the (10-10) hexagonal CdTe surface (7.9 Å slab) was studied in HSE06@PBE, where its ionization potential (IP) equals 5.69 eV. In experiments on CdTe (F-43m), the ionisation energy is 5.8 eV.
PtPd2Bi3 in R-3c was studied in PBEsol, where its mean atomic volume equals 22.3 Å³/atom.
Within HSE06@PBE, the (100) rutile GeO2 surface (8.9 Å slab) is found to have a calculated electronic band gap of 3.97 eV. In the lab, bulk GeO2 (rutile, P42/mnm) shows a band gap of 4.68 eV.
A neutral Al vacancy (4-fold site) in InGaAl2O6 in Cm (30-atom cell) was studied in PBEsol, where its total spin moment ms of the cell equals 3 μ_B and its maximum atom-resolved spin moment equals 0.464 μ_B.
Within PBEsol, neutral V_Cl in AgCs2SbCl6 double perovskite (30-atom supercell) is found to have a total spin moment ms of the cell of 1 μ_B and a maximum atom-resolved spin moment of 0.280 μ_B.
rhombohedral ZnCdSSe in R3m was studied in PBEsol, where its cell length a equals 4.048 Å and its unit-cell edge length c equals 19.88 Å.
trigonal Cd2MgK3F9 in P-3m1 was studied in r2SCAN (remark: doubtful: the cell and its end members may not have kept one structure), where its mixing energy relative to KMgF3 and KCdF3 in the Pm-3m structure equals -0.694 meV per atom.
Within PW91, the (001) NaCl-type AgCl surface (21.8 Å slab) is found to have an EA of 4.34 eV. Experimentally, AgCl (Fm-3m) has an electron affinity of 3 eV.